Calculated properties

a-InGaZnO₄ obtained at a quenching rate of 270 K ps⁻¹, Ga atom (bonded to 4 O; 3.70 Å from the defect) at an O vacancy (charge +2; the missing O was bonded to 1 Ga and 2 Zn; nearest metals Ga at 2.0 Å, Ga at 3.0 Å, Zn at 3.0 Å, Zn at 3.0 Å and Ga at 3.1 Å) by r2SCAN meta-GGA (remark: not checked against measurements; a learned potential made the glass; includes a lasting rearrangement of the glass; without the cell's charged background, about 0.2 eV higher per unit of positive charge; with the core hole its sign may differ) => initial-state Ga 1s binding-energy shift (relative to its element's mean in the defect-free film) 0.14 eV, initial-state Ga 1s binding-energy shift (relative to the same atom without the defect) 0.26 eV